Relaxed structures from a DFT study of N2 adsorbed on Rh(211) precovered with 9.4 NH per nm²

They can include metastable forms and reference structures, such as a clean host or a free molecule. Learned potentials proposed many of the starting structures, and made any amorphous part.

A slab (H10N12Rh72), relaxed in rev-vdW-DF2 with the first 36 atoms held:
94
Lattice="10.4379 0 0 -2.0876 10.227 0 0 0 25" pbc="T T F"
Rh 9.394 0.852 6
Rh 7.307 2.557 6
Rh 5.219 4.261 6
Rh 3.131 5.966 6
Rh 1.044 7.67 6
Rh -1.044 9.375 6
Rh 3.479 0 6.778
Rh 1.392 1.704 6.778
Rh -0.696 3.409 6.778
Rh 7.654 5.114 6.778
Rh 5.567 6.818 6.778
Rh 3.479 8.523 6.778
Rh 5.915 0.852 7.556
Rh 3.827 2.557 7.556
Rh 1.74 4.261 7.556
Rh -0.348 5.966 7.556
Rh 8.002 7.67 7.556
Rh 5.915 9.375 7.556
Rh 0 0 8.334
Rh 8.35 1.704 8.334
Rh 6.263 3.409 8.334
Rh 4.175 5.114 8.334
Rh 2.088 6.818 8.334
Rh 0 8.523 8.334
Rh 2.436 0.852 9.112
Rh 0.348 2.557 9.112
Rh 8.698 4.261 9.112
Rh 6.611 5.966 9.112
Rh 4.523 7.67 9.112
Rh 2.436 9.375 9.112
Rh 6.959 0 9.89
Rh 4.871 1.704 9.89
Rh 2.783 3.409 9.89
Rh 0.696 5.114 9.89
Rh -1.392 6.818 9.89
Rh 6.959 8.523 9.89
Rh 7.297 2.549 10.624
Rh 1.036 7.662 10.625
Rh 9.399 0.862 10.655
Rh 5.215 4.262 10.676
Rh 3.133 5.964 10.661
Rh -1.047 9.374 10.672
Rh 1.396 1.702 11.417
Rh 7.651 5.103 11.409
Rh 5.563 6.809 11.421
Rh 3.484 8.501 11.447
Rh 1.389 10.214 11.405
Rh -0.689 3.392 11.464
Rh 5.903 0.835 12.165
Rh 3.803 2.57 12.202
Rh 1.754 4.252 12.196
Rh -0.359 5.951 12.157
Rh 7.976 7.677 12.205
Rh 5.929 9.377 12.17
Rh 8.326 1.738 13.001
Rh 6.272 3.362 13.012
Rh 2.07 6.843 12.992
Rh 0.005 8.466 13.019
Rh 8.315 10.208 13.021
Rh 4.125 5.088 13.063
Rh 8.713 4.308 13.739
Rh 2.445 9.394 13.733
Rh 2.422 0.805 13.87
Rh 0.301 2.553 13.881
Rh 6.585 5.92 13.898
Rh 4.498 7.714 13.852
Rh 7.011 0.053 14.527
Rh 0.729 5.205 14.547
N 6.935 2.122 14.591
N 0.634 7.257 14.595
Rh 6.99 8.533 14.612
N 0.629 0.761 14.681
Rh 4.93 1.683 14.668
Rh 2.825 3.427 14.722
N 4.772 5.949 14.688
Rh -1.37 6.84 14.694
N 3.728 0.201 15.221
N 7.907 5.326 15.255
H 7.371 2.598 15.393
H 1.061 7.736 15.399
N 1.022 3.535 15.474
N 5.229 8.631 15.51
H 0.402 0.35 15.6
H 4.464 5.74 15.647
N 4.335 3.131 15.851
H 5.044 3.872 15.995
N 8.335 8.19 15.985
H 7.699 5.062 16.228
H 1.447 10.173 16.197
H 0.811 3.255 16.439
H 4.951 8.361 16.462
H 7.94 7.734 16.83
N 2.322 0.81 18.137
N 1.564 1.604 18.068

A slab (H10N12Rh72), relaxed in rev-vdW-DF2 with the first 36 atoms held:
94
Lattice="10.4379 0 0 -2.0876 10.227 0 0 0 25" pbc="T T F"
Rh 9.394 0.852 6
Rh 7.307 2.557 6
Rh 5.219 4.261 6
Rh 3.131 5.966 6
Rh 1.044 7.67 6
Rh -1.044 9.375 6
Rh 3.479 0 6.778
Rh 1.392 1.704 6.778
Rh -0.696 3.409 6.778
Rh 7.654 5.114 6.778
Rh 5.567 6.818 6.778
Rh 3.479 8.523 6.778
Rh 5.915 0.852 7.556
Rh 3.827 2.557 7.556
Rh 1.74 4.261 7.556
Rh -0.348 5.966 7.556
Rh 8.002 7.67 7.556
Rh 5.915 9.375 7.556
Rh 0 0 8.334
Rh 8.35 1.704 8.334
Rh 6.263 3.409 8.334
Rh 4.175 5.114 8.334
Rh 2.088 6.818 8.334
Rh 0 8.523 8.334
Rh 2.436 0.852 9.112
Rh 0.348 2.557 9.112
Rh 8.698 4.261 9.112
Rh 6.611 5.966 9.112
Rh 4.523 7.67 9.112
Rh 2.436 9.375 9.112
Rh 6.959 0 9.89
Rh 4.871 1.704 9.89
Rh 2.783 3.409 9.89
Rh 0.696 5.114 9.89
Rh -1.392 6.818 9.89
Rh 6.959 8.523 9.89
Rh 1.037 7.682 10.647
Rh 9.391 0.854 10.675
Rh 7.307 2.555 10.663
Rh 5.212 4.264 10.705
Rh 3.131 5.967 10.664
Rh -1.047 9.381 10.673
Rh 1.385 1.705 11.425
Rh 3.487 8.516 11.416
Rh 1.389 10.225 11.418
Rh 9.737 3.406 11.45
Rh 7.641 5.097 11.46
Rh 5.559 6.802 11.466
Rh 1.747 4.256 12.148
Rh -0.352 5.951 12.129
Rh 7.989 7.641 12.14
Rh 5.897 9.36 12.135
Rh 5.894 0.866 12.156
Rh 3.845 2.557 12.177
Rh 6.29 3.407 13.039
Rh 2.046 6.88 12.973
Rh 8.365 1.697 13.08
Rh 4.112 5.15 13.086
Rh -0.017 8.529 13.066
Rh 8.322 10.193 13.058
Rh 2.541 0.845 13.73
Rh 2.441 9.456 13.74
Rh 0.422 2.508 13.865
Rh 8.824 4.288 13.881
Rh 6.609 5.945 13.905
Rh 4.499 7.717 13.879
Rh 6.977 0.069 14.646
N 8.976 0.374 14.638
Rh 4.887 1.752 14.638
N 6.871 2.186 14.619
Rh 2.84 3.312 14.618
N 0.748 7.186 14.618
N -1.419 8.883 14.645
Rh 0.919 5.173 14.676
Rh -1.288 6.856 14.676
Rh 7.003 8.565 14.682
N 2.981 5.238 14.798
N 1.724 1.806 15.232
N -0.298 3.727 15.238
N 7.943 5.402 15.241
N 5.787 7.121 15.245
N 3.608 8.91 15.224
H 9.403 0.887 15.423
H 7.298 2.63 15.443
H 1.158 7.738 15.385
H -0.991 9.415 15.415
H 3.406 5.74 15.588
H 1.554 1.593 16.223
H -0.475 3.518 16.229
H 7.772 5.189 16.232
H 5.608 6.918 16.237
H 3.434 8.699 16.215
N 4.569 1.524 16.535
N 4.42 1.344 17.635

A slab (H10N12Rh72), relaxed in rev-vdW-DF2 with the first 36 atoms held:
94
Lattice="10.4379 0 0 -2.0876 10.227 0 0 0 25" pbc="T T F"
Rh 9.394 0.852 6
Rh 7.307 2.557 6
Rh 5.219 4.261 6
Rh 3.131 5.966 6
Rh 1.044 7.67 6
Rh -1.044 9.375 6
Rh 3.479 0 6.778
Rh 1.392 1.704 6.778
Rh -0.696 3.409 6.778
Rh 7.654 5.114 6.778
Rh 5.567 6.818 6.778
Rh 3.479 8.523 6.778
Rh 5.915 0.852 7.556
Rh 3.827 2.557 7.556
Rh 1.74 4.261 7.556
Rh -0.348 5.966 7.556
Rh 8.002 7.67 7.556
Rh 5.915 9.375 7.556
Rh 0 0 8.334
Rh 8.35 1.704 8.334
Rh 6.263 3.409 8.334
Rh 4.175 5.114 8.334
Rh 2.088 6.818 8.334
Rh 0 8.523 8.334
Rh 2.436 0.852 9.112
Rh 0.348 2.557 9.112
Rh 8.698 4.261 9.112
Rh 6.611 5.966 9.112
Rh 4.523 7.67 9.112
Rh 2.436 9.375 9.112
Rh 6.959 0 9.89
Rh 4.871 1.704 9.89
Rh 2.783 3.409 9.89
Rh 0.696 5.114 9.89
Rh -1.392 6.818 9.89
Rh 6.959 8.523 9.89
Rh 7.298 2.549 10.624
Rh 1.036 7.662 10.626
Rh 9.399 0.862 10.656
Rh 5.215 4.263 10.675
Rh 3.133 5.965 10.661
Rh -1.047 9.374 10.673
Rh 1.395 1.703 11.415
Rh 7.651 5.103 11.409
Rh 5.563 6.81 11.422
Rh 3.483 8.501 11.45
Rh 1.39 10.213 11.405
Rh -0.689 3.392 11.465
Rh 5.903 0.834 12.165
Rh 3.804 2.571 12.199
Rh 1.754 4.253 12.196
Rh -0.359 5.95 12.158
Rh 7.976 7.677 12.206
Rh 5.929 9.377 12.17
Rh 8.328 1.738 13.003
Rh 6.272 3.362 13.009
Rh 2.069 6.842 12.995
Rh 0.005 8.465 13.019
Rh 8.316 10.208 13.023
Rh 4.127 5.09 13.062
Rh 8.714 4.306 13.741
Rh 2.444 9.394 13.739
Rh 2.426 0.808 13.859
Rh 0.306 2.554 13.881
Rh 6.587 5.92 13.899
Rh 4.498 7.715 13.855
Rh 7.011 0.053 14.526
N 6.932 2.123 14.582
Rh 0.73 5.201 14.551
N 0.636 7.255 14.595
Rh 6.99 8.532 14.613
N 0.638 0.762 14.679
Rh 4.93 1.682 14.66
Rh 2.833 3.428 14.719
N 4.774 5.95 14.687
Rh -1.368 6.837 14.696
N 3.72 0.21 15.224
N 7.907 5.324 15.256
H 7.353 2.598 15.392
H 1.063 7.736 15.399
N 1.033 3.529 15.477
N 5.23 8.633 15.512
H 0.436 0.355 15.607
H 4.466 5.739 15.646
N 4.345 3.133 15.842
H 5.056 3.871 15.992
N 8.336 8.189 15.983
H 7.698 5.055 16.227
H 1.417 10.203 16.202
H 0.842 3.24 16.444
H 4.953 8.361 16.465
H 7.945 7.738 16.831
N 8.574 2.012 17.362
N 9.593 1.697 17.639

A slab (H10N12Rh72), relaxed in rev-vdW-DF2 with the first 36 atoms held:
94
Lattice="10.4379 0 0 -2.0876 10.227 0 0 0 25" pbc="T T F"
Rh 9.394 0.852 6
Rh 7.307 2.557 6
Rh 5.219 4.261 6
Rh 3.131 5.966 6
Rh 1.044 7.67 6
Rh -1.044 9.375 6
Rh 3.479 0 6.778
Rh 1.392 1.704 6.778
Rh -0.696 3.409 6.778
Rh 7.654 5.114 6.778
Rh 5.567 6.818 6.778
Rh 3.479 8.523 6.778
Rh 5.915 0.852 7.556
Rh 3.827 2.557 7.556
Rh 1.74 4.261 7.556
Rh -0.348 5.966 7.556
Rh 8.002 7.67 7.556
Rh 5.915 9.375 7.556
Rh 0 0 8.334
Rh 8.35 1.704 8.334
Rh 6.263 3.409 8.334
Rh 4.175 5.114 8.334
Rh 2.088 6.818 8.334
Rh 0 8.523 8.334
Rh 2.436 0.852 9.112
Rh 0.348 2.557 9.112
Rh 8.698 4.261 9.112
Rh 6.611 5.966 9.112
Rh 4.523 7.67 9.112
Rh 2.436 9.375 9.112
Rh 6.959 0 9.89
Rh 4.871 1.704 9.89
Rh 2.783 3.409 9.89
Rh 0.696 5.114 9.89
Rh -1.392 6.818 9.89
Rh 6.959 8.523 9.89
Rh 7.303 2.551 10.634
Rh 1.038 7.659 10.628
Rh 9.4 0.857 10.662
Rh 5.224 4.266 10.671
Rh 3.125 5.972 10.669
Rh -1.048 9.378 10.665
Rh 1.395 1.708 11.412
Rh 9.739 3.4 11.447
Rh 7.665 5.1 11.447
Rh 5.562 6.81 11.419
Rh 1.391 10.213 11.399
Rh 3.484 8.501 11.465
Rh 5.906 0.836 12.157
Rh 3.815 2.564 12.181
Rh 1.734 4.255 12.216
Rh -0.341 5.944 12.178
Rh 7.984 7.678 12.204
Rh 5.928 9.374 12.178
Rh 8.326 1.72 12.997
Rh 6.292 3.361 13.022
Rh 4.126 5.088 13.033
Rh 2.058 6.847 13.042
Rh 0.014 8.472 12.988
Rh 8.333 10.194 13.02
Rh 2.458 9.414 13.737
Rh 2.445 0.802 13.845
Rh 0.38 2.498 13.843
Rh 6.582 5.924 13.834
Rh 8.788 4.301 13.888
Rh 4.491 7.682 13.895
Rh 6.991 0.058 14.532
Rh 2.841 3.408 14.517
N 6.915 2.124 14.599
N 0.664 7.311 14.58
Rh 6.97 8.539 14.607
N 0.674 0.733 14.691
Rh 4.91 1.724 14.696
N 4.805 5.884 14.684
Rh -1.37 6.903 14.687
Rh 0.799 5.235 14.848
N 3.727 0.218 15.238
N -0.344 3.65 15.248
N 7.856 5.438 15.245
H 7.339 2.595 15.409
H 1.037 7.85 15.375
N 5.216 8.638 15.523
H 0.468 0.275 15.598
H 4.596 5.505 15.62
N 4.08 3.058 15.943
N 8.377 8.305 15.952
H -0.569 3.355 16.207
H 7.622 5.178 16.213
H 1.386 10.185 16.201
N 1.699 5.498 16.546
H 4.946 8.365 16.477
H 3.622 2.614 16.763
H 8.013 7.865 16.819
N 2.201 5.76 17.515

A slab (H10N10Rh72), relaxed in rev-vdW-DF2 with the first 36 atoms held:
92
Lattice="10.4379 0 0 -2.0876 10.227 0 0 0 25" pbc="T T F"
Rh 9.394 0.852 6
Rh 7.307 2.557 6
Rh 5.219 4.261 6
Rh 3.131 5.966 6
Rh 1.044 7.67 6
Rh -1.044 9.375 6
Rh 3.479 0 6.778
Rh 1.392 1.704 6.778
Rh -0.696 3.409 6.778
Rh 7.654 5.114 6.778
Rh 5.567 6.818 6.778
Rh 3.479 8.523 6.778
Rh 5.915 0.852 7.556
Rh 3.827 2.557 7.556
Rh 1.74 4.261 7.556
Rh -0.348 5.966 7.556
Rh 8.002 7.67 7.556
Rh 5.915 9.375 7.556
Rh 0 0 8.334
Rh 8.35 1.704 8.334
Rh 6.263 3.409 8.334
Rh 4.175 5.114 8.334
Rh 2.088 6.818 8.334
Rh 0 8.523 8.334
Rh 2.436 0.852 9.112
Rh 0.348 2.557 9.112
Rh 8.698 4.261 9.112
Rh 6.611 5.966 9.112
Rh 4.523 7.67 9.112
Rh 2.436 9.375 9.112
Rh 6.959 0 9.89
Rh 4.871 1.704 9.89
Rh 2.783 3.409 9.89
Rh 0.696 5.114 9.89
Rh -1.392 6.818 9.89
Rh 6.959 8.523 9.89
Rh 7.303 2.55 10.633
Rh 1.044 7.661 10.629
Rh 9.402 0.856 10.662
Rh 5.222 4.264 10.675
Rh 3.13 5.971 10.658
Rh -1.042 9.375 10.673
Rh 1.39 1.707 11.412
Rh 9.734 3.401 11.447
Rh 7.653 5.099 11.439
Rh 5.559 6.811 11.42
Rh 1.391 10.213 11.404
Rh 3.492 8.509 11.457
Rh 5.902 0.835 12.16
Rh 3.815 2.562 12.188
Rh 1.741 4.255 12.196
Rh -0.36 5.955 12.154
Rh 7.983 7.674 12.208
Rh 5.93 9.374 12.18
Rh 8.327 1.711 12.989
Rh 6.291 3.354 13.032
Rh 4.127 5.082 13.037
Rh 2.066 6.849 13.02
Rh 0.016 8.46 13.011
Rh 8.334 10.193 13.024
Rh 2.452 9.408 13.739
Rh 2.444 0.806 13.849
Rh 6.573 5.929 13.837
Rh 0.38 2.497 13.855
Rh 8.727 4.281 13.881
Rh 4.49 7.684 13.886
Rh 6.992 0.059 14.535
N 6.901 2.117 14.605
Rh 2.817 3.441 14.553
Rh 0.741 5.154 14.581
N 0.7 7.199 14.59
Rh 6.98 8.533 14.608
N 0.672 0.728 14.694
Rh 4.904 1.718 14.707
N 4.795 5.891 14.686
Rh -1.358 6.886 14.708
N 3.722 0.208 15.24
N -0.366 3.661 15.24
N 7.843 5.439 15.252
H 7.335 2.585 15.412
H 1.121 7.679 15.398
N 5.222 8.635 15.515
H 0.463 0.277 15.603
H 4.572 5.521 15.622
N 4.056 3.05 15.952
N 8.374 8.287 15.963
H -0.56 3.425 16.221
H 7.595 5.17 16.215
H 1.373 10.165 16.197
H 4.952 8.362 16.469
H 3.596 2.603 16.768
H 7.999 7.85 16.827
